First-principles data

vdW-DF3-opt1 gives a neutral Sb-on-In antisite in InAlPSb (P3m1) (36-atom cell) a density of states within about 0.4 eV of the Fermi level of 0.135 states/eV per atom.
r2SCAN gives a thin (100)-oriented layer of Co₃Pt₂Ni₄ (ca. 11 Å thick, in the ordered crystal's own setting, outermost Ni sites occupied by Cu) a work function of 4.8 eV.
PBEsol predicts that SmSF (100) (P4/nmm) (9.6 Å thick) has a net moment of 1.7 μB/atom.
EAM (force field) predicts that Pd₂CuAl₃ (P3̄m1) (remark: without LO-TO splitting) has a top optical phonon of 255 cm-1.
r2SCAN gives a neutral Cu-on-Pt antisite in PtCu2Al (C2/m) (36-atom cell) a mean outward shift of the defect site's first shell of neighbours of -0.050 Å and a largest shift of a host atom of 0.175 Å.
PBEsol predicts that TiIrCoSi (F4̄3m) (remark: not the ground state) has a density of states within about 0.2 eV of the Fermi level of 0.275 states/eV per atom, a mean Fermi velocity of 1.840 10⁵ m/s, a spin polarisation near the Fermi level of 8.73 %, a shear modulus (Hill average) of 74.54 GPa, a Young's modulus (Hill average) of 202.5 GPa and an elastic constant C11 of 293.4 GPa.
r2SCAN+rVV10 predicts that RuCo₂Ag (112̄0) (P3m1) (7.9 Å thick) (remark: doubtful: it includes the strain energy of another functional's geometry) has a surface energy of 2.1 J/m2.
AM05 predicts that Cr₂Ti₃Hf₂N₇ (R3m) has a density of states within about 0.4 eV of the Fermi level of 0.375 states/eV per atom, a spin polarisation near the Fermi level of -6.00 % and a largest spin moment on one atom of 2.197 μB.
EV93 predicts that a neutral vanadium-site vacancy (next to 5 Al, 4 Co and 5 V) in V₂CoAl (I4/mmm) (32 atoms per supercell) (remark: doubtful) has a net spin moment of the cell of 4.914 μB.
r2SCAN gives Sn₂Si₃GeSe₁₂ (P1) an energy of formation of -0.4 eV/atom.
SOGGA predicts that Rh₂NiGe (110) (Fm3̄m) (8.3 Å thick) has a calculated band gap of 0.0 eV.
r2SCAN predicts that the (100) surface of GdTiO3 (Pnma) (11.2 Å film) has a density of states within about 0.2 eV of the Fermi level of 0.232 states/eV per atom, a spin polarisation near the Fermi level of 88.08 % and a largest spin moment on one atom of 6.833 μB.
rev-vdW-DF2 predicts that an ultrathin sheet of Hf₂ZrSnS₈ (Pm) (2-layer) has a cleavage energy of 0.3 J/m2.
r2SCAN predicts that Mn₂Ge (P6₃/mmc) has a net moment of 2.0 μB/atom.
r2SCAN+rVV10 predicts that a Bi atom occupying a Te lattice site (next to 3 Mn and 1 Pd) in MnPdTe₂ (R3m) (substitution level 1/14) has a substitution energy of 1.1 eV.
r2SCAN predicts that Hf₃RhPd₂Al₃ (101̄0) (P6̄2m) (18.6 Å thick) has a mean distance to the nearest neighbour of 2.630 Å, a distance between the film's outermost nuclei of 16.73 Å and a shortest distance between two atoms of 2.520 Å.